First-principles data

RuMo$_7$N$_8$ (P$\bar{3}$m1, trigonal) (-1% biaxial strain parallel to (0001)) was studied in PET-OMAD-S (machine-learned potential), where its E(ε) − E(0) equals 3.580 meV atom⁻¹ and its average in-plane stress (σ$_{xx}$ + σ$_{yy}$)/2 (tensile > 0) equals -5.946 GPa. Within GGA-PBE, Cd$_2$RbAsSe (I$\bar{4}$m2, tetragonal) is found to have a cell volume per atom of 35.0 Å³/atom. Ge4SSe7 (C2) (+1% biaxial strain in the (010) plane) was studied in r²SCAN, where its largest S–ligand distance in the first coordination shell equals 2.249 Å and its relative change in the (010) interplanar spacing equals -0.509 %. Within PBE+D3, alpha-LiSiNO is found to have a CBM effective mass of 0.50 mₑ.